compound, symmetry, method, remark, volume per atom [Å^3/atom]
SbFeO3, "R3c, no. 161", PBEsol, not the ground state, 12.5
In2SeS, Cm, rev-vdW-DF2, -, 25.3
LiBrF6, "R-3m, no. 166", HSE06, -, 15.5
CrOs3Al2, "Cmmm, no. 65", SevenNet-0 (machine-learned potential), -, 13.5